Calculated properties

compound; case; theory; remark; transition-state energy relative to that on the clean surface, both referenced to the gas phase [eV]
reaction Ir(MeCp)(cod)* → Ir(cod)* + (MeCp)* on Ir(111) precovered with 3.7 NH per nm²; 1.61 nm² cell, cod: 1,5-cyclooctadiene; RPBE//rev-vdW-DF2; "the layer has a lower arrangement that the search missed; the barrier may be too high, as the path starts above the reactants' lowest state; the search may have missed a lower arrangement of the layer; the saddle is mainly another motion than the bond's breaking; it binds differently on the clean surface; the clean surface's value is doubtful"; 0.59
Ir(C₂H₄)* → Ir* + C₂H₄* (IrAl(110), Al/Ir-terminated, precovered with 5.9 AlCl nm⁻²); surface cell area 1.02 nm²; optB88-vdW//rev-vdW-DF2; "the same calculation in rev-vdW-DF2 missed its lab check on clean surfaces' barriers; the layer rearranges into a higher form than its reference, and a lower one may exist; only an estimate, as no saddle converged; the clean surface's value is doubtful"; -0.83
the reaction HI* → H* + I* on Ru(0001) precovered with 11.8 F per nm²; 1.02 nm² cell; rev-vdW-DF2; "this method missed its lab check on clean surfaces' barriers; the clean surface's value is doubtful"; 0.80
the reaction AlH(CH3)2* → AlH(CH3)* + CH3* on Al-terminated RuAl(100) precovered with 2.5 Me-amd per nm²; 1.61 nm² cell, Me-amd: N,N'-dimethylacetamidinate; r2SCAN+rVV10//rev-vdW-DF2; "the same calculation in rev-vdW-DF2 missed its lab check on clean surfaces' barriers; the clean surface's cell may differ in width"; 0.59
dissociation of adsorbed Si₃H₈ into SiH₃SiHSiH₃* and H* on the Ru/Si-terminated (110) surface of CsCl-type RuSi at an extra Si precoverage of 14.4 nm⁻²; surface cell area 0.97 nm²; r2SCAN+rVV10//rev-vdW-DF2; "the same calculation in rev-vdW-DF2 missed its lab check on clean surfaces' barriers; the surface itself rearranges; the clean surface was searched harder than the layer; it binds differently on the clean surface"; 3.71
the reaction AlCl3* → AlCl2* + Cl* on Al/Rh-terminated RhAl(110) precovered with 15.8 Al per nm²; 1.01 nm² cell; r2SCAN+rVV10//rev-vdW-DF2; "the same calculation in rev-vdW-DF2 missed its lab check on clean surfaces' barriers; the surface itself rearranges; the clean surface's value is doubtful"; 0.60
decomposition of SiH₃N(CH₃)₂* to SiH₂N(CH₃)₂* + H* over silicon-terminated TaSi₂(101̄2) with preadsorbed iodine (6.5 atoms/nm²); surface cell area 1.53 nm²; optB88-vdW//rev-vdW-DF2; "the same calculation in rev-vdW-DF2 missed its lab check on clean surfaces' barriers; the surface itself rearranges; the search may have missed a lower arrangement of the layer; it binds differently on the clean surface"; 2.86
Si₂H₆* → SiH₃SiH₂* + H* on Co/Si-terminated CoSi(100) with 1.3 iPr-amd per nm²; 1.56 nm² cell, iPr-amd: N,N'-diisopropylacetamidinate; optB88-vdW//rev-vdW-DF2; "the same calculation in rev-vdW-DF2 missed its lab check on clean surfaces' barriers; the clean surface's cell may differ in width"; 0.28
reaction Ni(dmap)2* → Ni(CH3N(CH3)CHCH(CH3)O)(dmap)* + H* on Ni/Si-terminated NiSi(111) precovered with 5.2 Cl per nm²; 1.54 nm² cell, dmap: 1-dimethylamino-2-propoxide; RPBE//rev-vdW-DF2; "the layer rearranges into a higher form than its reference, and a lower one may exist; the search may have missed a lower arrangement of the layer; the clean surface was searched harder than the layer"; 1.90
the reaction Rh(C2H4)2(acac)* → Rh(C2H4)(acac)* + C2H4* on Rh(111) precovered with 15.9 Zn per nm²; 1.57 nm² cell, acac: acetylacetonate; optB88-vdW//rev-vdW-DF2; "the same calculation in rev-vdW-DF2 missed its lab check on clean surfaces' barriers; it binds differently on the clean surface; the clean surface's value is doubtful"; 1.70
reaction Mo((CH3)3CN)2(N(CH3)2)2* → Mo((CH3)3CN)2(CH3NCH2)(N(CH3)2)* + H* on Si-terminated tetragonal MoSi2(112) precovered with 4.8 CH3 per nm²; surface cell area 1.65 nm²; RPBE//rev-vdW-DF2; "the barrier may be too high, as the path starts above the reactants' lowest state; the surface itself rearranges; the layer rearranges into a higher form than its reference, and a lower one may exist; it binds differently on the clean surface"; 1.15
the reaction Mo(CH2CHCH2)Cp(CO)2* → Mo(CH2CHCH2)Cp(CO)* + CO* on Mo(321) precovered with 1.8 (Cp) per nm²; 1.67 nm² cell; rev-vdW-DF2; "this method missed its lab check on clean surfaces' barriers; the clean surface was searched harder than the layer"; 0.52